According to DFT (LDA), MnPdOSe (#6) (with the lattice vectors of CrPdOSe) has a mean distance to the nearest neighbour of 2.054 Å and a mean distance from the Mn site to its 3 nearest neighbours of 1.928 Å.
At the DFT-HSE06 level, LaPbAlTiO6 (P42/mmc) (-1% biaxial strain in the (001) plane) shows a calculated smallest direct gap of 3.550 eV.
At the DFT (LDA) level, SiGe7 (P3m1) (-1.5% uniaxial strain along [0001]) shows a lowest optical phonon at the zone centre (negative if imaginary) of 48.10 cm⁻¹.
According to PET-OMat-S (machine-learned potential), In2ZnNi (P-3m1) has a volume of 20 Å³ per atom.
According to r²SCAN+rVV10, Ga2AlB3N6 (P-6) has a mean electron mass of 0.50 electron masses.
According to DFT-PBEsol, LiAgClBr (#123) (+2.4% (100) biaxial strain, out-of-plane dimension fixed) has a calculated smallest direct gap of 3.001 eV.
According to DFT-PBEsol, Mg$_2$Pt$_3$O$_8$ (#186) has a lowest optical phonon at the zone centre (negative if imaginary) of 63.07 cm⁻¹.
According to DFT-PBEsol, Sc$_2$InN$_3$ (#12) (C2/m chemical order, 50% hetero-pairs) has an energy relative to the C2/m order with 44% unlike pairs of 5.300 meV/atom.
According to DFT-PBEsol, GaAl$_2$N$_3$ (#164) (remark: without LO-TO splitting) has a top optical phonon of 762 cm⁻¹.
According to DFT-r2SCAN, CaSrSn$_2$Se$_6$ (#225) has an energy of formation of -0.8 eV per atom.
At the DFT-r2SCAN level, Cu2BiMn3O8 (P31c) shows a largest spin moment on one atom of 3.640 μB.
At the DFT-PBEsol level, Ca$_2$ZrHfO$_6$ (#225) shows a mean electron mass of 0.51 electron masses.
According to PBE+U, Gd$_2$InSbO$_7$ (#74) has a net moment of 1.3 μB per atom.
At the HSEsol level, zinc-blende indium mononitride ((001)-plane biaxial strain: -3%) shows a calculated band gap of 0.3 eV. Measurements on unstrained InN (zincblende, F-43m) find a band gap of 0.61 eV (direct).
At the PET-MAD-S 1.6 (machine-learned potential) level, Al (aluminium) (#225) shows a bulk modulus of 83 GPa. Experimentally, it has a bulk modulus of 77 GPa (polycrystal, rolled).
According to SCAN, Ti$_3$TaNb$_4$Ru$_8$ (#99) has a density of states within about 0.4 eV of the Fermi level of 0.701 states/eV per atom.
According to DFT-PBE, Ba$_2$ZrTiO$_6$ (#225) (-1% [111] uniaxial strain) has an energy relative to the unstrained cell of 1.067 meV/atom and a uniaxial stress, positive in tension of -2.478 GPa.
At the DFT-PBE level, WTaS$_2$Se$_2$ (#187) (applied [11$\bar{2}$0]–[0001] shear of +3.38%) shows a density of states within about 0.2 eV of the Fermi level of 0.448 states/eV per atom.
At the PET-OMat-S (machine-learned potential) level, wurtzite indium monophosphide (#186) shows a bulk modulus of 58 GPa. In the lab, InP (F-43m) shows a bulk modulus of 72.5 GPa.
According to MACE-MPA-0 (machine-learned potential), K$_2$AlBZrO$_6$ (#160) has a volume of 15 Å³ per atom.
According to DFT-PBEsol, a 2D form of PtSe$_2$ (platinum(IV) selenide) (+0.75% in-plane biaxial strain) has a calculated band gap of 1.4 eV.
At the LDA+U level, SrTaSbO$_6$ (#216) (with the lattice vectors of CaTaSbO$_6$) (remark: doubtful) shows a hole mass (harmonic mean over directions) of 1.361 m_e.
At the GLLB-SC level, W$_3$MoSe$_6$Te$_2$ (#156) ((0001)-plane biaxial strain: -1.5%) shows a calculated band gap of 1.0 eV.
At the DFT-PBE level, ScAlN$_2$ (#5) shows a density of 4.123 g/cm³, a mean distance to the nearest neighbour of 2.082 Å, a lattice constant a of 5.314 Å, a lattice constant b of 9.119 Å, a lattice constant c of 5.311 Å and a β of the conventional cell of 110.2 °.
At the DFT-PBE level, NbTaC$_2$ (#123) shows a density of 11.01 g/cm³, a mean distance to the nearest neighbour of 2.239 Å, a lattice constant a of 3.167 Å, a lattice constant c of 4.478 Å and a mean distance from the Nb site to its 6 nearest neighbours of 2.239 Å.
At the DFT-PBEsol level, grattarolaite (Fe$_3$PO$_7$) ((0001)-plane biaxial strain: -0.75%) (remark: not the ground state; without LO-TO splitting) shows a top optical phonon of 1023 cm⁻¹.
At the HSEsol level, a sheet of WSSe shows a calculated band gap of 2.2 eV.
According to MACE-MPA-0 (machine-learned potential), PtPdTe$_2$Se$_2$ (#6) (+1.2% [010] uniaxial strain) has an energy relative to the unstrained cell of 0.830 meV/atom and a uniaxial stress, positive in tension of 0.954 GPa.
At the DFT-PBEsol level, a 2D form of Mn$_2$P$_2$S$_3$Te$_3$ shows a net moment of 0.9 μB per atom.
According to TPSS, In$_2$CO (#156) has a calculated band gap of 0.0 eV.
According to LAK, Zr2SeTe3 (P3m1) (remark: doubtful) has a density of states within about 0.2 eV of the Fermi level of 0.170 states/eV per atom.
At the PET-OMat-S (machine-learned potential) level, TiSi$_4$C$_5$ (#160) shows an energy of formation of -0.2 eV per atom.